At the rVV10 level, C3H3N3S3 in P-1 (at 2 GPa) (remark: doubtful: the cell may not be fully relaxed; without LO-TO splitting) shows a highest zone-center phonon frequency of 3206 cm⁻¹.

According to PET-MAD-S 1.6 (machine-learned potential), BeCu2F4 in I-42m (remark: without LO-TO splitting) has a highest zone-center phonon frequency of 796 cm⁻¹.

At the rev-vdW-DF2 level, Ga2TeSe in P3m1 (remark: without LO-TO splitting) shows a highest zone-center phonon frequency of 282 cm⁻¹.

At the r2SCAN level, Fe3Cu in Pm-3m (remark: doubtful; without LO-TO splitting) shows a highest zone-center phonon frequency of 295 cm⁻¹.

At the rVV10 level, C8H8Fe2N8O4S2 in P-1 (remark: doubtful: a label or description may not fit the structure that was computed; without LO-TO splitting) shows a highest zone-center phonon frequency of 3133 cm⁻¹.

At the EAM (force field) level, Fe4CuPd2Ni in P4/mmm (remark: without LO-TO splitting) shows a highest zone-center phonon frequency of 253 cm⁻¹.

According to PBEsol, W2MnPtNi2 in P4mm (remark: not the ground state; without LO-TO splitting) has a highest zone-center phonon frequency of 286 cm⁻¹.

At the PET-MAD-S 1.6 (machine-learned potential) level, LaGa2 in P6/mmm (-1.2% biaxial strain in the (11-20) plane) (remark: without LO-TO splitting) shows a highest zone-center phonon frequency of 226 cm⁻¹.

According to PET-OMAD-S (machine-learned potential), MgLi8 in I4/mmm (remark: doubtful: it relaxed to a cell whose proportions differ from the given one's by over 8%; without LO-TO splitting) has a highest zone-center phonon frequency of 309 cm⁻¹.

According to PET-OMat-S (machine-learned potential), NiRuCu6 in P4/mmm (remark: without LO-TO splitting) has a highest zone-center phonon frequency of 249 cm⁻¹.

According to Stillinger-Weber (force field), Cd5Zn2S6Se in R3m (remark: without LO-TO splitting) has a highest zone-center phonon frequency of 441 cm⁻¹.

At the PET-OMat-S (machine-learned potential) level, MoCo3Si4 in R3 (remark: without LO-TO splitting) shows a highest zone-center phonon frequency of 446 cm⁻¹.

According to r²SCAN+D3(BJ), C6H3Cl2NO2 in P2_1/m (remark: without LO-TO splitting) has a highest zone-center phonon frequency of 3226 cm⁻¹.

According to PET-OMAD-S (machine-learned potential), Ta2Ti3Si4 in P2_1/c (remark: without LO-TO splitting) has a highest zone-center phonon frequency of 494 cm⁻¹.

According to PBEsol, NaBa2O6At in Fm-3m (remark: without LO-TO splitting) has a highest zone-center phonon frequency of 681 cm⁻¹.

According to PET-OMat-S (machine-learned potential), SmFeSn in P4/nmm (remark: without LO-TO splitting) has a highest zone-center phonon frequency of 194 cm⁻¹.

According to SevenNet-0 (machine-learned potential), CsHF2 (cesium bifluoride) in P6_3/mmc (remark: without LO-TO splitting) has a highest zone-center phonon frequency of 1958 cm⁻¹.

According to PBEsol, AuAlTe2 in I-42d (remark: without LO-TO splitting) has a highest zone-center phonon frequency of 308 cm⁻¹.

According to SevenNet-0 (machine-learned potential), Ag2NiGeSe4 in Pmn21 (remark: without LO-TO splitting) has a highest zone-center phonon frequency of 228 cm⁻¹.

At the r²SCAN+D3(BJ) level, C4H6O2Se2 in P-1 (remark: without LO-TO splitting) shows a highest zone-center phonon frequency of 3155 cm⁻¹.

According to PET-OMat-S (machine-learned potential), L10 CoPd (remark: without LO-TO splitting) has a highest zone-center phonon frequency of 212 cm⁻¹.

At the HSE06 level, MnSiN2 (manganese silicon nitride) in P6_3/mmc (remark: not the ground state; without LO-TO splitting) shows a highest zone-center phonon frequency of 999 cm⁻¹.

According to r2SCAN, Au2CO3 in P21/m (remark: without LO-TO splitting) has a highest zone-center phonon frequency of 1543 cm⁻¹.

At the MACE-MPA-0 (machine-learned potential) level, Sn3PtS7Te in R3m (remark: without LO-TO splitting) shows a highest zone-center phonon frequency of 328 cm⁻¹.